Relaxed structures from a DFT study of the reaction NH3* → NH2* + H* on Rh(211) precovered with 9.4 NH per nm²

They can include metastable forms and reference structures, such as a clean host or a free molecule. Learned potentials proposed many of the starting structures, and made any amorphous part.

A slab (H10N10Rh72), relaxed in rev-vdW-DF2 with the first 36 atoms held:
92
Lattice="10.4379 0 0 -2.0876 10.227 0 0 0 25" pbc="T T F"
Rh 9.394 0.852 6
Rh 7.307 2.557 6
Rh 5.219 4.261 6
Rh 3.131 5.966 6
Rh 1.044 7.67 6
Rh -1.044 9.375 6
Rh 3.479 0 6.778
Rh 1.392 1.704 6.778
Rh -0.696 3.409 6.778
Rh 7.654 5.114 6.778
Rh 5.567 6.818 6.778
Rh 3.479 8.523 6.778
Rh 5.915 0.852 7.556
Rh 3.827 2.557 7.556
Rh 1.74 4.261 7.556
Rh -0.348 5.966 7.556
Rh 8.002 7.67 7.556
Rh 5.915 9.375 7.556
Rh 0 0 8.334
Rh 8.35 1.704 8.334
Rh 6.263 3.409 8.334
Rh 4.175 5.114 8.334
Rh 2.088 6.818 8.334
Rh 0 8.523 8.334
Rh 2.436 0.852 9.112
Rh 0.348 2.557 9.112
Rh 8.698 4.261 9.112
Rh 6.611 5.966 9.112
Rh 4.523 7.67 9.112
Rh 2.436 9.375 9.112
Rh 6.959 0 9.89
Rh 4.871 1.704 9.89
Rh 2.783 3.409 9.89
Rh 0.696 5.114 9.89
Rh -1.392 6.818 9.89
Rh 6.959 8.523 9.89
Rh 7.3 2.547 10.63
Rh 1.037 7.66 10.63
Rh 9.396 0.857 10.658
Rh 5.218 4.261 10.673
Rh 3.133 5.97 10.658
Rh -1.044 9.375 10.673
Rh 1.391 1.702 11.417
Rh 7.652 5.099 11.408
Rh 5.567 6.815 11.417
Rh 1.39 10.213 11.407
Rh -0.691 3.386 11.464
Rh 3.485 8.499 11.464
Rh 5.906 0.831 12.162
Rh 3.804 2.566 12.205
Rh 1.748 4.262 12.181
Rh -0.357 5.945 12.162
Rh 7.98 7.68 12.205
Rh 5.922 9.375 12.182
Rh 8.335 1.735 13.017
Rh 6.27 3.349 13.025
Rh 4.143 5.092 13.025
Rh 2.073 6.849 13.017
Rh 0.007 8.463 13.024
Rh 8.318 10.206 13.025
Rh 8.716 4.295 13.746
Rh 2.453 9.408 13.745
Rh 2.429 0.802 13.872
Rh 0.321 2.56 13.892
Rh 6.605 5.916 13.871
Rh 4.496 7.673 13.892
Rh 6.995 0.058 14.542
Rh 0.732 5.171 14.541
N 6.909 2.126 14.599
Rh 2.811 3.418 14.613
N 0.648 7.239 14.598
Rh 6.987 8.531 14.613
N 0.633 0.759 14.682
Rh 4.898 1.717 14.694
N 4.809 5.873 14.681
Rh -1.363 6.829 14.694
N 3.728 0.209 15.248
N 7.903 5.323 15.248
H 7.333 2.603 15.407
H 1.072 7.716 15.406
N 1.052 3.516 15.517
N 5.228 8.629 15.517
H 0.411 0.367 15.611
H 4.589 5.48 15.611
N 4.153 3.06 15.983
N 8.328 8.171 15.983
H 7.654 5.056 16.211
H 1.391 10.168 16.209
H 0.785 3.241 16.471
H 4.962 8.355 16.471
H 3.757 2.603 16.826
H 7.933 7.716 16.827
